First-principles data

formula  space group  system  method  remark  result
In2Ti6O (10-10)  P-3m1  film thickness 5.1 Å  DFT (LDA)  -  work function 4.28 eV
RhIrY2  Fm-3m  Ag_Ir, 1/8 substitution  DFT-PBEsol  -  substitution energy 0.92 eV
palmierite-type V2Sr3O8  -  In_Sr (10-fold site), 1/6 substitution  MS0  doubtful  net spin moment of the cell 0.125 μB; largest spin moment on one atom 0.056 μB
RuCuAg2Co2  C2/m  -  SOGGA11  -  density of states within about 0.4 eV of the Fermi level 1.038 states/eV per atom; spin polarisation near the Fermi level -35.91 %; largest spin moment on one atom 1.811 μB